Computed values

crystal & system & functional & remark & mean lead–host bond length in the third atomic layer under a dimer row [Å] \\
\hline
clean As-terminated Si(001)-(2×1) & neutral Pb atom on Si's site, A = 2.36 nm² per surface cell & r²SCAN+rVV10 & includes a rearrangement of the surface & 2.55 \\